Computed values

monoclinic zirconium sulfide (ZrS₃) (P2₁/m), Co_{Zr}, on 1 of 8 sublattice sites; rVV10; substitution energy 5.60 eV
monoclinic zirconium iron antimonide (Zr₁₀FeSb₅) (C2), Hf_{Zr} (6-fold site), on 1 of 20 sublattice sites; optPBE-vdW (remark: doubtful: it includes the strain energy of another functional's geometry); substitution energy 0.29 eV
La2Sc4Ge3O2 (I4/mmm), C substituting for O, 1 in 6; MACE-MPA-0 (machine-learned potential); substitution energy 5.58 eV
rhombohedral Al₄C₃, Ir_{Al} (4-fold site), on 1 of 36 sublattice sites; HSE06; substitution energy 4.14 eV
luzonite Cu₃AsS₄, Ga_{Cu} (site 1 of 2), on 1 of 12 sublattice sites; r2SCAN+D4; substitution energy -0.05 eV
w-AlN, Sb_{Al}, on 1 of 36 sublattice sites; PET-OMat-S+D3(BJ) (machine-learned potential); substitution energy 6.17 eV
orthorhombic strontium bismuth arsenide (Sr₅BiAs₂) (Fmmm), Ni_{As}, on 1 of 8 sublattice sites; PET-OMat-S (machine-learned potential); substitution energy 3.33 eV
Hf2TiPd4As4 (Pm), Te substituting for As (next to 2 Hf, 4 Pd and 1 Ti), 1 in 16; r2SCAN; substitution energy 0.44 eV
rhombohedral Zn₃Si₃WO₁₂ (R3), Ga_{Zn}, on 1 of 6 sublattice sites; HSE06; substitution energy 0.94 eV
TlSe-type In₀.₅Ga₀.₅Se, Hg_{Ga}, on 1 of 8 sublattice sites; r2SCAN+SOC (remark: doubtful: it includes the strain energy of another functional's geometry); substitution energy 1.77 eV
monoclinic ordered InSe₀.₁₂₅S₀.₈₇₅ (Pm), As_{S} (site 4 of 7), on 1 of 14 sublattice sites; PBEsol (remark: doubtful: it relaxed to a cell whose proportions differ from the given one's by over 8%); substitution energy 1.60 eV
trigonal Hf-Fe-In compound Hf₃Fe₂In₃ (P31m), Cd_{In}, on 1 of 9 sublattice sites; r2SCAN; substitution energy 0.45 eV
orthorhombic Sr-Cu compound Sr₅Cu₃ (Fmmm), Mn_{Cu} (8-fold site), on 1 of 12 sublattice sites; r2SCAN+rVV10; substitution energy 0.45 eV
orthorhombic Ir-Cu-Al compound IrCuAl₂ (Cmme), Sn_{Al} (12-fold site), on 1 of 24 sublattice sites; HSE06; substitution energy 2.68 eV
CdSnPSb (P1), Bi substituting for Sn, 1 in 10; HSE06 (remark: doubtful: the cell isn't fully relaxed); substitution energy 1.22 eV
rhombohedral Te₃As₄ (R-3m), P_{As} (3-fold site), on 1 of 16 sublattice sites; HSE06+D3(BJ); substitution energy 0.32 eV